Computed values

phenol adsorbed on hydroxylated monoclinic ZrO2(-111), with 4.5 bridging OH per nm², coverage 0.75 per nm², intact
functional: r2SCAN+rVV10
remark: at best metastable, as a reacted form is lower in r2SCAN+rVV10; a bond of the surface opens
d_min(O_ads-Zr_surf): 2.42 Å
shortest O-H···O hydrogen bond length, from the adsorbate's H to the acceptor: 1.50 Å
maximum change in O–H bond length upon adsorption: 0.080 Å